Simulation summary

monoclinic Mg1 P1 S4 Tl1 (space group #11)
functional: r2SCAN shifted to the HSE06 gap
onset of direct absorption at 1 per μm: 3.35 eV
calculated onset above band gap: 0.61 eV
onset of direct absorption at 10 per μm: 3.85 eV
direct absorption at 589 nm: 0.00 per μm
efficiency of an ideal solar cell 0.5 μm thick by direct absorption: 2.2 %

tetragonal copper(I) iodide
functional: r2SCAN+rVV10 shifted to the HSE06 gap
onset of direct absorption at 1 per μm: 2.98 eV
calculated onset above band gap: 0.07 eV
onset of direct absorption at 10 per μm: 3.97 eV
direct absorption at 589 nm: 0.00 per μm
efficiency of an ideal solar cell 0.5 μm thick by direct absorption: 4.5 %

BaAgB9O15 (space group R3c)
functional: r2SCAN shifted to the HSE06 gap
onset of direct absorption at 1 per μm: 6.32 eV
calculated onset above band gap: 0.50 eV
onset of direct absorption at 10 per μm: 8.14 eV
direct absorption at 589 nm: 0.00 per μm
efficiency of an ideal solar cell 0.5 μm thick by direct absorption: 0.0 %

In2WO6 (space group Pnnm)
functional: r2SCAN shifted to the HSE06 gap
onset of direct absorption at 1 per μm: 4.12 eV
calculated onset above band gap: 0.22 eV
onset of direct absorption at 10 per μm: 4.45 eV
direct absorption at 589 nm: 0.00 per μm
efficiency of an ideal solar cell 0.5 μm thick by direct absorption: 0.0 %

orthorhombic Co1 Cu1 Mg14 O16 (space group #47)
functional: r2SCAN+U shifted to the HSE06 gap
onset of direct absorption at 1 per μm: 3.05 eV
calculated onset above band gap: 0.07 eV
onset of direct absorption at 10 per μm: 3.05 eV
direct absorption at 589 nm: 0.00 per μm
efficiency of an ideal solar cell 0.5 μm thick by direct absorption: 2.3 %

LiMnO(AsO4) (space group P-1)
functional: r2SCAN+U shifted to the HSE06 gap
onset of direct absorption at 1 per μm: 2.84 eV
calculated onset above band gap: 0.08 eV
onset of direct absorption at 10 per μm: 3.47 eV
direct absorption at 589 nm: 0.00 per μm
efficiency of an ideal solar cell 0.5 μm thick by direct absorption: 6.1 %

orthorhombic B1 F1 N2 Sr2 (space group #62)
functional: r2SCAN shifted to the HSE06 gap
onset of direct absorption at 1 per μm: 4.59 eV
calculated onset above band gap: 0.85 eV
onset of direct absorption at 10 per μm: 4.76 eV
direct absorption at 589 nm: 0.00 per μm
efficiency of an ideal solar cell 0.5 μm thick by direct absorption: 0.0 %

rhombohedral PbSiF₆ (lead fluorosilicate) (space group #166)
functional: r2SCAN shifted to the HSE06 gap with spin–orbit coupling
onset of direct absorption at 1 per μm: 7.05 eV
calculated onset above band gap: 0.19 eV
onset of direct absorption at 10 per μm: 7.05 eV
direct absorption at 589 nm: 0.00 per μm
efficiency of an ideal solar cell 0.5 μm thick by direct absorption: 0.0 %

tetragonal As1 Cd1 Li1 S4 (space group #82)
functional: r2SCAN+rVV10 shifted to the HSE06 gap
onset of direct absorption at 1 per μm: 3.53 eV
calculated onset above band gap: 0.31 eV
onset of direct absorption at 10 per μm: 3.86 eV
direct absorption at 589 nm: 0.00 per μm
efficiency of an ideal solar cell 0.5 μm thick by direct absorption: 1.1 %

rhombohedral Br6 Ca3 Cl2 Na2 (space group #166)
functional: r2SCAN+rVV10 shifted to the HSE06 gap
onset of direct absorption at 1 per μm: 6.04 eV
calculated onset above band gap: 0.14 eV
onset of direct absorption at 10 per μm: 6.50 eV
direct absorption at 589 nm: 0.00 per μm
efficiency of an ideal solar cell 0.5 μm thick by direct absorption: 0.0 %

monoclinic Ga4 S7 Sn1 (space group #7)
functional: r2SCAN shifted to the HSE06 gap
onset of direct absorption at 1 per μm: 3.59 eV
calculated onset above band gap: 0.35 eV
onset of direct absorption at 10 per μm: 3.89 eV
direct absorption at 589 nm: 0.00 per μm
efficiency of an ideal solar cell 0.5 μm thick by direct absorption: 0.9 %

monoclinic C₁₁H₈F₇N₂O₃PS (space group #7)
functional: r2SCAN+rVV10 shifted to the HSE06 gap
onset of direct absorption at 1 per μm: 4.07 eV
calculated onset above band gap: 0.00 eV
onset of direct absorption at 10 per μm: 4.64 eV
direct absorption at 589 nm: 0.00 per μm
efficiency of an ideal solar cell 0.5 μm thick by direct absorption: 0.0 %